{"formula": "saddle point for the gas-phase MoF6 + SiH2I2 → MoF5I + SiH2FI ligand-exchange reaction", "case": "singlet path", "xc": "ωB97X-D3(BJ)", "breaking Mo–F bond length [Å]": 2.22, "Mayer bond order (MBO) of the Mo–F bond being broken": 0.32, "breaking Si–I bond length [Å]": 2.68, "Mayer bond order (MBO) of the Si–I bond being broken": 0.63, "length of the forming Mo–I bond [Å]": 2.79, "MBO(Mo···I) for the bond being formed": 0.94}
{"formula": "a-InGaZnO4", "case": "In atom (with a share of the trapped electrons; neighbours O at 2.13, 2.16, 2.16 and 2.37 Å; nearest metal Zn at 2.58 Å; 4.56 Å from the defect) at interstitial H (charge -1; as a hydroxyl; nearest metals Ga at 2.5 Å, Ga at 2.5 Å, Zn at 2.6 Å, Zn at 3.0 Å and In at 3.3 Å)", "xc": "r2SCAN ΔSCF", "remark": "not checked against measurements; a learned potential made the glass; it may ionize in a larger cell; metals trap two of the electrons, and in HSE06 such forms are almost never as stable as charge +1; includes a lasting rearrangement of the glass; without the cell's charged background, about 0.2 eV higher per unit of positive charge", "ΔE_B(In 3d) with respect to the pristine-film In average [eV]": -0.87}
{"formula": "hydroxylated α-Al2O3(0001) surface with 15.3 bridging OH groups per nm²", "case": "C atom (in C10H14IrO4; bonded to O and 2 C; C-O 1.28 Å, C-C 1.40 to 1.50 Å; one of 2 alike) of the adsorbed product of the step O-H* + Ir(acac)3 → O-Ir(acac)2* + Hacac, coverage 0.73 per nm²", "xc": "r2SCAN ΔSCF on r2SCAN+rVV10 geometries", "remark": "not checked against measurements; the product may have lower forms; less sure, as electrons probably drifted into a level that the hole pulls down", "core-level C 1s binding-energy shift (relative to C bonded to O and 2 C in gaseous Ir(acac)3) [eV]": -0.70, "final-state (screening) part of the C 1s shift (relative to C bonded to O and 2 C in gaseous Ir(acac)3) [eV]": -0.74}
{"formula": "anatase cell of 8 TiO2 units with 1 Zn and 2 Ta occupying Ti positions", "case": "lowest arrangement found, stress-free", "xc": "HSE06 on r2SCAN+rVV10 geometries", "remark": "the same calculation in r2SCAN+rVV10 missed its lab check; these methods wrongly put other TiO2 phases below rutile", "ΔE_tot w.r.t. the rutile-type phase [meV per formula unit]": -63.8}
{"formula": "Lu3Cu4Ge4", "sg": "Immm", "case": "r2SCAN structure, axes a < b < c", "xc": "DFT (r2SCAN)", "average carrier speed at the Fermi level [×10⁵ m/s]": 6.70}
{"formula": "appearance of Cl⁺ from gaseous RhCl4 under electron impact (co-products: RhCl3 + 2 e⁻)", "xc": "CCSD(T)//ωB97X-D3(BJ)", "remark": "not checked against measurements; a ground state's spin is unsure", "0 K thermochemical limit for the reaction [eV]": 14.81}
{"formula": "amorphous In-Ga-Zn oxide (In:Ga:Zn = 1:3:2)", "case": "O atom (neighbours Ga at 1.85 Å (which has 4 O), Ga at 1.85 Å (4 O), Zn at 1.89 Å (3 O); 2.84 Å from the defect) at an O vacancy (charge 0; the missing O was bonded to 2 Ga and 1 Zn; nearest metals Ga at 1.5 Å, Ga at 1.8 Å, Zn at 2.7 Å, Ga at 3.4 Å and Zn at 3.5 Å), 1 eV broadening, energy scale calibrated to ZnO's measured peak", "xc": "r2SCAN with a full core hole", "remark": "not checked against measurements; a learned potential made the glass", "O K-edge σ_abs at peak 1 of 2 [Mb]": 1.41, "O K-edge absorption cross section at the 2nd of 2 peaks [Mb]": 0.36}
{"formula": "lone Mo adatom on stepped Rh(111) at the B step (triangular microfacet)", "xc": "r2SCAN+rVV10", "remark": "the adatom is metastable, as it's lower once it enters or rearranges the surface; the slab's magnetism may be an artefact", "energy change for attachment to the step from the lower terrace, relative to the terrace site [eV]": -0.933}
{"formula": "reaction Mo(Cp)* → Mo* + (Cp)* on Mo(111)", "xc": "RPBE//rev-vdW-DF2", "remark": "this method puts whole depositions too far uphill", "ΔE of reaction with adsorbates at infinite separation [eV]": 0.70}
{"formula": "methylated amorphous SiO2 (a model of SiOCH), with 2.8 Si-CH3 and 1.4 OH per nm²", "case": "reaction EtSH → SEt* + H* (by S-H scission, opening one of the surface's Si-O bonds; EtSH = ethanethiol), 1.45 nm² cell, gas at 10 Pa", "xc": "transition-state theory on ωB97M-V//r2SCAN+rVV10", "remark": "r2SCAN+rVV10 missed its lab check on sticking probabilities; one patch of a glass that a learned potential made; the slab may have a lower form", "Arrhenius activation energy of the reaction from the adsorbed state at 250 °C [eV]": 1.58, "log10 of the rate constant from the adsorbed state in s⁻¹ at 250 °C": -4.2, "log10 of the back-reaction rate constant in s⁻¹ at 250 °C": 0.7, "log10 of the one-way (forward) rate per site in s⁻¹ at 250 °C, with no reverse reaction": -10.8}
{"formula": "process LaCl(g) + e⁻ → La⁺(g) + Cl(g) + 2e⁻", "xc": "r2SCAN-D4//ωB97X-D3(BJ)", "remark": "not checked against measurements; a ground state's spin is unsure; an atom's spin-orbit lowering may be too small", "0 K thermochemical limit for the reaction [eV]": 10.64}
{"formula": "amorphous Al2O3 layer between (110)-oriented tungsten electrodes with an additional 6.2 oxygen atoms per square nanometre", "case": "W atom (bonded to 2 O at 1.97 to 2.36 Å and 8 W at 2.71 to 3.27 Å; in the electrode's outer plane) in a stack", "xc": "r2SCAN ΔSCF", "remark": "atoms' shifts narrowly missed their lab check; one small model of the interface; the stack has a lower, rebuilt form", "W 4f7/2 core-level binding energy referenced to E_F and calibrated against one experimental peak [eV]": 31.57, "W 4f chemical shift from the mean binding energy in the electrode interior [eV]": 0.46}
{"formula": "Si–O bond scission in SiF3-OSi(OSiH3)3, a molecular model of SiO2, via acidic hydrolysis with H3O⁺ in water", "case": "3 further explicit waters, etchant at 1 mol/L, associative path", "xc": "ωB97M-V/C-PCM//B3LYP-D4", "remark": "this method missed its lab check; probably too high, as the hydronium must stay beside the bond", "G(TS4) − G(separated reactants) for Si-O cleavage at 25 °C [kJ mol⁻¹]": 83.6, "Gibbs free energy of the product complex relative to the separated reactants at 25 °C [kJ mol⁻¹]": 67.7}
{"formula": "Sc-substituted polar orthorhombic Hf0.5Zr0.5O2 with Sc on 12.5% of cation sites and 3.12% of the O sites vacant to compensate it", "case": "(111) film at -2% biaxial strain, one quasi-random Hf14Zr14Sc4O62 cell", "xc": "r2SCAN+rVV10", "remark": "the polar phase is strongly distorted", "average QTAIM atomic charge of Sc [e]": 2.12, "average QTAIM atomic charge of Hf [e]": 2.72, "average QTAIM atomic charge of Zr [e]": 2.68, "average QTAIM atomic charge of O [e]": -1.36}
{"formula": "Ru thermal ALD process Ru(PF3)5/1,3-cyclohexadiene on Ru(0001)", "case": "doses: 10 Pa for 2 s then 100 Pa for 10 s, with 5 s purges, chd: 1,3-cyclohexadiene", "xc": "a mean-field microkinetic model on RPBE//rev-vdW-DF2 (worse than guessing on published processes)", "remark": "this model missed its lab check; no growth of Ru, with solid C favoured; that may be false, as this functional puts deposition too far uphill", "net growth per cycle (GPC) of Ru at 200 °C [atoms/nm²]": 0.00, "net growth per cycle (GPC) of Ru at 300 °C [atoms/nm²]": 0.00, "net growth per cycle (GPC) of Ru at 400 °C [atoms/nm²]": 0.00}
{"formula": "NiAl", "sg": "Pm-3m", "case": "freestanding 0.61-nm-thick (110)-oriented thin film, 3 atomic layers, with 8.6 Cl atoms/nm² adsorbed in an ordered layer on the top face", "xc": "DFT (r2SCAN)", "remark": "not checked against measurements; the adsorbed atoms are so close that they probably repel and overlap", "adsorption energy per Cl atom relative to ½ Cl2 (negative = bound, no ZPE) [eV]": -1.78}